- amorphous SiO2 with 4.1 OH per nm², carrying the product of O-H* + Mo(PhEt)2 → O-Mo(PhEt)(PhEt·H)*, reaction Mo(PhEt)(PhEt·H)* + H2 → Mo(PhEt·H)(H2)* + PhEt (with the co-reactant's H-H bond parted), A = 1.45 nm², P = 10 Pa: transition-state theory on HSE06-D3(BJ)//r2SCAN+rVV10 (remark: not checked against measurements; a lower path may exist; one patch of a glass that a learned potential made; the precursor's own reaction is doubtful; the slab has a lower form; with estimated vibrations) base-10 logarithm of the unimolecular rate constant from the adsorbed state in s⁻¹ at 250 °C 0.2